r²SCAN run on an O vacancy with added H and F near the interface of monoclinic HfO2(001) on amorphous SiO2, 0.7 Å into the monoclinic HfO2 from interface 1 (remark: one site in one model; shallow levels aren't counted) finished: stable charge with the Fermi level at the VBM of monoclinic HfO2 = 2 e, stable charge with the Fermi level at the CBM of monoclinic HfO2 = 0.00 e